Calculated properties

crystal; symmetry; theory; remark; result
rhombohedral HfTa₂NbC₄; R3m; rVV10; doubtful: it includes the strain energy of another functional's geometry; formation energy per atom -0.7 eV/atom
TiCrNi2C2; P-62m; DFT (PBE); -; "lattice constant a 7.764 Å; unit-cell parameter c 3.232 Å"